Q: What does r²SCAN+D3(BJ)-ATM give for Cd$_{5}$MgS$_{2}$Te$_{4}$ (P3m1)?
A: The conduction-band effective mass is 0.13 m0.

Q: What does revTPSS give for MoSi (P4/nmm) (remark: doubtful)?
A: The Fermi-surface average of v$_{F}$ is 4.255 10⁵ m/s.

Q: What does r2SCAN give for Al$_{8}$Ir$_{2}$RhTi (P4/mmm)?
A: The phonon-limited basal-plane resistivity at room temperature is 69.61 μΩ·cm, the c-axis ρ$_{e}$-ph at room temperature is 64.34 μΩ·cm, the electron-phonon coupling constant λ is 0.533 and the mean free path of electrons at room temperature is 5.534 nm.

Q: What does rVV10 give for Se$_{4}$TiZr (P2/m) (biaxial ε$_{∥}$ = +1.5%, (100) plane)?
A: The longest Zr bond length in the first coordination shell is 2.716 angstrom and the strain along the (100) plane normal is -0.987 %.

Q: What does HSE06 give for CaO$_{6}$Sb$_{2}$Sn (R3)?
A: The calculated direct gap E$_{g}$,dir is 4.387 eV.

Task: estimate the PBEsol result for Li$_{2}$N$_{2}$Si (I4/mmm) (with the lattice vectors of Li$_{2}$CN$_{2}$).
Answer: conduction-band effective mass 0.29 m0

Q: What does BEEF-vdW give for Ag$_{2}$La$_{2}$SiZn (P3m1) (with the lattice vectors of La$_{2}$Ag$_{2}$SiSn)?
A: The density of states within about 0.2 eV of the Fermi energy is 1.052 states/eV per atom.

Q: What does PBEsol give for Pt2Mo-type Ni$_{2}$V (biaxial ε$_{∥}$ = -0.8%, (001) plane)?
A: The density of states within about 0.2 eV of the Fermi energy is 0.823 states/eV per atom, the Fermi-surface average of v$_{F}$ is 3.578 10⁵ m/s, the energy difference ΔE with respect to the unstrained lattice is 1.960 meV/atom and the mean in-plane normal stress in the tension-positive convention is -3.768 GPa.